With HSE06 on r2SCAN geometries, we obtain for a Zn atom (bonded to 5 O; to 4 O without the defect; 2.70 Å from the defect) at interstitial H (charge -1; as a hydroxyl; nearest metals Zn at 2.4 Å, Ga at 2.4 Å, Zn at 2.7 Å, In at 3.1 Å and In at 3.3 Å) in a-InGaZnO4 (remark: such values missed their lab check; a learned potential made the glass; metals trap two of the electrons, and in HSE06 such forms are almost never as stable as charge +1; includes a lasting rearrangement of the glass) an electric quadrupole interaction constant C_Q(⁶⁷Zn) of -30.3 MHz.